First-principles data

Within ωB97M-V/SMD//B3LYP-D4 with no outer waters and a literature proton hydration energy, [Cr(HO₂)(H₂O)₅]²⁺(aq) ⇌ [Cr(HO₂)(OH)(H₂O)₄]⁺(aq) + H⁺(aq) (ligand, in any protonation state: peroxide) (remark: this method missed its lab check; the method's mean absolute error on like measurements is 4.1 log units) is found to have a pKa (25 °C) of -0.6 and a ΔG° of reaction at 25 °C of -3.4 kJ mol⁻¹. the reaction MoO2(NH2)Cl* → MoO2(NH)Cl* + H* on Mo/N-terminated β-Mo2N(001) was studied in rev-vdW-DF2 (remark: this method puts whole depositions too far uphill; the program warned about an electronic state), where its reaction energy with each species adsorbed separately equals 0.46 eV. the gas-phase dissociation YBr3⁻ → YBr2⁻ + Br was studied in ωB97M-V//ωB97X-D3(BJ) (remark: not checked against measurements), where its energy change on dissociation at 0 K equals 4.53 eV. Within rev-vdW-DF2, HCO(ads) → CH(ads) + O(ads) on CoSi(100) with mixed Co/Si termination (remark: not checked against measurements) is found to have a reaction energy with each species adsorbed separately of -0.41 eV. the reaction SiClI* → SiI* + Cl* on Ru/Si-terminated CsCl-type RuSi(110) was studied in harmonic transition-state theory on r2SCAN+rVV10//rev-vdW-DF2 (remark: the same calculation in rev-vdW-DF2 missed its lab check on barriers), where its log10 k_f(200 °C) in s⁻¹ equals 6.5, its log10 k_f(300 °C) in s⁻¹ equals 7.6, its log10 k_f(400 °C) in s⁻¹ equals 8.3 and its common logarithm of the rate constant of the back reaction in s⁻¹ per site, at 300 °C and unit coverages equals 10.7. the CsCl-type RuAl(110) / C11b MoSi2(110) junction (stack order bottom → top, 11:8 coincidence-lattice match, strained by at most 2.1%, twist angle 13° between consecutive crystals' close-packed rows) was studied in r2SCAN (remark: an idealized interface), where its interlayer spacing (between the lower RuAl and the upper MoSi2) equals 2.30 Å, its minimum distance between Al in the bottom RuAl layer and Si in the top MoSi₂ layer equals 2.61 angstrom, its minimum distance between Al in the bottom RuAl layer and Mo in the top MoSi₂ layer equals 2.66 angstrom, its minimum distance between Ru in the bottom RuAl layer and Si in the top MoSi₂ layer equals 2.31 angstrom and its minimum distance between Ru in the bottom RuAl layer and Mo in the top MoSi₂ layer equals 2.54 angstrom. Within PBEsol, a random distribution of interstitial hydrogen in NiSi (Pnma) (6.2 defects per 100 lattice sites) is found to have a minimum H–H nearest-neighbor distance of 2.98 angstrom, a closest H···Ni contact of 1.64 angstrom, a closest H···Si contact of 1.91 angstrom, a minimum Ni–Ni nearest-neighbor distance of 2.59 angstrom, a closest Ni···Si contact of 2.21 angstrom and a minimum Si–Si nearest-neighbor distance of 2.54 angstrom. Within r2SCAN, interstitial H near SiO₂ on the (0001) and (000-1) faces of 4H-SiC (1.0 Å into the 4H-SiC from interface 1, the Si face, (0001), of 4H-SiC against SiO2, bonded to 1 C + 1 Si at charge +1, bonded to 3 Si at charge -1) (remark: one site in one model; a metastable level in HSE06; the same calculation in HSE06 missed its lab check) is found to have a thermodynamic transition level ε(+1/0) relative to the 4H-SiC valence band maximum of 2.04 eV. gaseous Co(NO) (name: nitrosylcobalt) was studied in PBE0-D3(BJ)//ωB97X-D3(BJ) (remark: the triplet is spin-contaminated, so the true gap may differ much; a ground state's spin is unsure; lacks the spin-orbit correction), where its relative electronic energy of the triplet (singlet = 0) equals 0.00 eV. Within binary-encounter-Bethe (BEB) theory on Hartree-Fock orbitals with an ωB97M-V threshold, gaseous NH2F (name: fluoroamine) (remark: not checked against measurements) is found to have a total electron-impact ionization cross section Q_ion(12 eV) of 0.0315 Å², a total electron-impact ionization cross section Q_ion(15 eV) of 0.227 Å², a total electron-impact ionization cross section Q_ion(20 eV) of 0.663 Å², a total electron-impact ionization cross section Q_ion(30 eV) of 1.74 Å², a total electron-impact ionization cross section Q_ion(50 eV) of 2.92 Å² and a total electron-impact ionization cross section Q_ion(70 eV) of 3.38 Å². the reaction Mo(N(CH3)2)4(g) + 3 CH3CH2OH(g) → Mo(s) + HN(CH3)2(g) + 3 CH3CHO(g) + 3/2 C2H2(g) + 3 HCN(g) + 17/2 H2(g) was studied in ωB97M(2) with measured sublimation enthalpies (remark: the same calculation in ωB97M-V missed its lab check), where its reaction enthalpy at 298 K equals 8.85 eV. the gas-phase dissociative ionization e⁻ + GaMe2(OAc) → GaMe(OAc) + CH3⁺ + 2 e⁻ was studied in PBE0-D3(BJ)//ωB97X-D3(BJ) (remark: not checked against measurements), where its thermodynamic threshold energy at 0 K equals 13.22 eV. A substitutional titanium impurity at the tantalum site in TaC (Fm3̄m) was studied in r2SCAN, where its net Bader charge of titanium equals 1.75 e, its Ti magnetic moment equals 0.0 Bohr magnetons, its relaxation volume equals -1.7 Å3 and its closest Ti-C contact equals 2.22 angstrom. Within scalar-relativistic Hartree-Fock, the Na–Co pair (neutral atoms, isolated) (lowest-energy electronic solution found, vs. two non-interacting atoms) (remark: not checked against measurements) is found to have an interaction energy ΔE_int at 0.45 Å of 803.1 eV, an interaction energy ΔE_int at 0.5 Å of 584.8 eV, an interaction energy ΔE_int at 0.6 Å of 334.9 eV, an interaction energy ΔE_int at 0.7 Å of 207.5 eV, an interaction energy ΔE_int at 0.8 Å of 133.4 eV and an interaction energy ΔE_int at 0.9 Å of 85.20 eV. Within PBEsol, SrTiO₃ with the perovskite structure ((110) film at -2% biaxial strain, space group Imm2, pseudocubic axes a ≤ b, single domain at 0 K and fixed strain) (remark: the same calculation in r2SCAN+rVV10 missed its lab check; functionals disagree over twofold along one direction; functionals disagree on whether it's polar; the cell is polar, so this may be a frozen ferroelectric's response; omits the quantum motion that keeps real SrTiO3 non-polar) is found to have a smallest principal component of the static permittivity tensor of 139, an intermediate principal static relative permittivity of 338 and a largest eigenvalue of the static dielectric tensor of 510. Within transition-state theory on HSE06-D3(BJ)//r2SCAN+rVV10, the reaction N-H* + MoCl5 → N-MoCl4* + HCl (first ligand exchange) on β-Si₃N₄(0001), surface coverage 6.0 NH₂ nm⁻² and 6.0 NH nm⁻² (A = 1.50 nm² per surface cell) (remark: r2SCAN+rVV10 missed its lab check on barriers; a lower path may exist) is found to have a base-10 logarithm of the rate constant (s⁻¹) at 100 °C, with the adsorbed state as the initial state of 9.9, a base-10 logarithm of the rate constant (s⁻¹) at 200 °C, with the adsorbed state as the initial state of 10.3, a base-10 logarithm of the rate constant (s⁻¹) at 300 °C, with the adsorbed state as the initial state of 10.5 and a base-10 logarithm of the rate constant (s⁻¹) at 400 °C, with the adsorbed state as the initial state of 10.7.